[r2SCAN+rVV10] clean Si0.75Ge0.25(001)-2×1, strained to the lattice of Si (−1.0%), reaction BH3(g) → BH2* + H* (dissociative adsorption) at the two atoms of one dimer (bare Ge and bare Ge), 2.36 nm² cell (remark: one random arrangement of the alloy): ZPE correction to the activation barrier, relative to the adsorbed state = -0.05 eV, ZPE contribution to the saddle-point energy relative to the separated reactants = 0.04 eV, ZPE shift of the initial-state adsorption energy (before reaction) = 0.09 eV, ZPE contribution to the overall reaction energy, from the separated reactants to the product = 0.06 eV
[r2SCAN+rVV10] H-terminated GaN(000-1), reaction In(CH3)3(g) + H* → In(CH3)2* + CH4(g) (exchange with a surface group; the molecule's C atom bonds to the surface group's H atom, and the rest of the molecule stays on the surface) at a surface N atom, three-quarters of the surface atoms H-terminated, A = 1.05 nm² per cell: ZPE correction to the activation barrier, relative to the adsorbed state = -0.15 eV, ZPE contribution to the saddle-point energy relative to the separated reactants = -0.09 eV, ZPE shift of the initial-state adsorption energy (before reaction) = 0.06 eV, zero-point vibrational energy (ZPVE) correction to the reaction energy between separated reactants and separated products = 0.00 eV
[r2SCAN+rVV10] (001)-(2×1) surface of Ge, clean away from the reaction site, reaction BCl2* → BCl* + Cl* (decomposition of an adsorbed fragment; the group's Cl moves to a surface Ge atom that is two bonds from its site, and its B atom bonds to a surface Ge atom that is two bonds from its site) at the two atoms of one dimer (Ge-BCl2 and Ge-Cl), periodic surface cell, 2.56 nm²: E_ZPE(TS) − E_ZPE(initial state) = -0.03 eV, ZPE(final state) − ZPE(initial state) = -0.03 eV
[r2SCAN+rVV10] otherwise clean Si0.25Ge0.75(001)-2×1, strained to the lattice of Si (−3.0%), reaction H* + H* → H2(g) (recombinative desorption) at the two atoms of one dimer (Si-H and Si-H), 2.36 nm² cell (remark: one random arrangement of the alloy): E_ZPE(TS) − E_ZPE(initial state) = -0.10 eV, ZPE contribution to the reaction energy, taken to the separated products = -0.16 eV
[r2SCAN+rVV10] bare Ru(0001), reaction Ru(dmbd)(CO)3 → Ru(dmbd)(CO)2* + CO* (dissociative adsorption; dmbd = 2,3-dimethylbutadiene), 1.01 nm² cell: ZPE correction to the activation barrier, relative to the adsorbed state = -0.02 eV, ZPE contribution to the saddle-point energy relative to the separated reactants = -0.05 eV, ZPE shift of the initial-state adsorption energy (before reaction) = -0.03 eV, ZPE contribution to the overall reaction energy, from the separated reactants to the product = -0.05 eV
[r2SCAN+rVV10] dimerized Si0.5Ge0.5(100) with OH at the Si end and H at the Ge end of each dimer, on alternating sides of the row, etch step (*Ge)(*GeH)(*Si)Si(OH) + H2O(g) + H2O(g) → (*Ge)(*GeH)Si(OH)2 + *SiH + H2O(g) (H2O breaking the Si-Si back bond, with a second H2O as the proton's relay), reacting Si initially bonded to O (1.66 Å), Si (2.36 Å), Ge (2.40 Å) and Ge (2.47 Å), breaking the 2.36 Å bond, cell area 1.22 nm² (remark: one random arrangement of the alloy): zero-point energy correction to the barrier relative to the adsorbed reactant = -0.12 eV, vibrational zero-point correction to the saddle-point energy relative to the infinitely separated reactants = 0.08 eV, zero-point energy correction to the co-adsorption energy of the two reactant molecules = 0.20 eV, zero-point contribution to ΔE_rxn from separated reactants to separated products = 0.02 eV
[r2SCAN+rVV10] α-cristobalite SiO2(101) with 4.9 single silanols per nm², reaction O-Mo(NMe2)3* → O-Mo(NMe2)(NMeCH2)* + HNMe2 (hydrogen transfer between ligands; following O-H* + Mo(NMe2)4 → O-Mo(NMe2)3* + HNMe2; the grafted Mo is bonded to one O of the surface), 1.63 nm² cell: E_ZPE(TS) − E_ZPE(initial state) = -0.12 eV, ZPE contribution to the reaction energy, taken to the separated products = -0.06 eV
[r2SCAN+rVV10] mono-H-terminated Si(111), one H per top-layer Si, etch step (*Si)Ge(OH)3 → *Si(OH) + Ge(OH)2(g) (Ge(OH)2 leaving), 1.15 nm^2 surface supercell: ZPE(TS) − ZPE(IS) = -0.02 eV, ΔE_ZPE for the reaction to the separated products = -0.02 eV
[r2SCAN+rVV10] bare (110) surface of rutile TiO2, etch step *TiBr + HBr(g) → *TiBr-Br + H (on 1 O) (HBr splitting its H-Br bond; once the site has reacted with 1 HBr), 1.15 nm^2 surface supercell (remark: sensitive to the slab's thickness; the saddle covers only a later part of the step): ZPE correction to the activation energy from the adsorbed state = -0.03 eV, change in zero-point energy from the separated reactants to the transition state = 0.03 eV
[r2SCAN+rVV10] Mo(110)-(2×1)-O surface (0.5 ML, threefold hollow sites), reaction NH3 → NH2* + H* (dissociative adsorption), periodic surface cell, 1.12 nm²: ZPE correction to the activation barrier, relative to the adsorbed state = -0.18 eV, ZPE contribution to the saddle-point energy relative to the separated reactants = -0.05 eV, ZPE shift of the initial-state adsorption energy (before reaction) = 0.12 eV, ZPE contribution to the overall reaction energy, from the separated reactants to the product = 0.09 eV
[r2SCAN+rVV10] clean Si(001)-(2×1) with a single subsurface Sb dopant atom just under the site, reaction SiH4(g) → SiH3* + H* (dissociative adsorption) at the two atoms of one dimer (bare Si and bare Si), periodic surface cell, 2.36 nm² (remark: its electronic state is in doubt): ZPE correction to the activation barrier, relative to the adsorbed state = -0.02 eV, ZPE contribution to the saddle-point energy relative to the separated reactants = 0.02 eV
[r2SCAN+rVV10] H-covered Si(001)-2×1, with one C atom just under the site, reaction SiH4(g) + H* → SiH3* + H2(g) (exchange with a surface group; the molecule's Si atom gives one of its own H atoms to the leaving group, and takes the surface's) at a surface Si atom, 2.36 nm² cell: ZPE correction to the activation barrier, relative to the adsorbed state = -0.12 eV, ZPE contribution to the saddle-point energy relative to the separated reactants = -0.08 eV, ZPE shift of the initial-state adsorption energy (before reaction) = 0.04 eV, zero-point vibrational energy (ZPVE) correction to the reaction energy between separated reactants and separated products = -0.10 eV
[r2SCAN+rVV10] hydroxylated α-Al2O3(0001) surface (15.3 bridging OH nm⁻²), reaction O-H* + O-ZrCl3* → (O)2ZrCl2* + HCl (later ligand exchange; following O-H* + ZrCl4 → O-ZrCl3* + HCl; the grafted Zr is bonded to one O and two OH of the surface), periodic surface cell, 1.37 nm² (remark: other bonds change too): E_ZPE(TS) − E_ZPE(initial state) = -0.13 eV, ZPE contribution to the reaction energy, taken to the separated products = -0.16 eV
[r2SCAN+rVV10] fluorinated m-HfO2(-111) with 18.3 F/nm², ligand transfer F* + Sn(acac)2 → acac* + SnF(acac), which hands acac to a top Hf atom (originally bonded to 5 F and 3 O), 1.31 nm^2 surface supercell (remark: crowded by its periodic images; the starting site has a lower form; the surface is metastable, as it has a lower form): ZPE correction to the activation energy from the adsorbed state = 0.00 eV, change in zero-point energy from the separated reactants to the transition state = -0.01 eV
[r2SCAN+rVV10] fluorinated bixbyite In2O3(111), F areal density 3.4 × 10¹⁴ cm⁻², ligand transfer F* + SiHCl(CH3)2 → H* + SiFCl(CH3)2, which hands H to a top In atom (originally bonded to 3 O and 3 F), 1.78 nm^2 surface supercell: ZPE correction to the activation energy from the adsorbed state = -0.03 eV, change in zero-point energy from the separated reactants to the transition state = 0.01 eV, zero-point energy change upon adsorption prior to reaction = 0.03 eV, zero-point vibrational energy correction to the overall reaction energy, separated reactants to separated products = -0.05 eV
[r2SCAN+rVV10] bare germanium (001) wafer surface, 2×1 reconstructed, reaction SiH3CH3(g) → SiH2CH3* + H* (dissociative adsorption; SiH2CH3 goes to the Sn atom and H to the Ge atom) at neighbouring atoms of two dimers in one row (bare Ge and bare Sn), periodic surface cell, 2.56 nm²: ZPE correction to the activation barrier, relative to the adsorbed state = -0.07 eV, ZPE contribution to the saddle-point energy relative to the separated reactants = -0.05 eV, ZPE shift of the initial-state adsorption energy (before reaction) = 0.02 eV, ZPE contribution to the overall reaction energy, from the separated reactants to the product = 0.02 eV